{"compound": "hexagonal tantalum nitride (TaN)", "space_group": "P6̄m2", "system": "randomly placed Cl atoms on N sites, defect-to-lattice-site ratio 5.9:100, corresponding to 12% of the nitrogen positions", "method": "PBEsol", "typical nearest-neighbor distance d(Cl–Cl) [angstrom]": 2.97, "typical shortest Cl–N distance for each Cl atom [angstrom]": 2.93, "typical shortest Cl–Ta distance for each Cl atom [angstrom]": 2.34, "typical nearest-neighbor distance d(N–N) [angstrom]": 2.90, "typical shortest N–Ta distance for each N atom [angstrom]": 2.19, "typical nearest-neighbor distance d(Ta–Ta) [angstrom]": 2.85}